Calculated properties

AlIn2PSb2 [I-4m2] (lattice fixed to that of In2AlAsSb2) was studied in LDA (remark: doubtful: the gap is so narrow that the bands may be crossed or inverted), where its computed band gap equals 0.11 eV.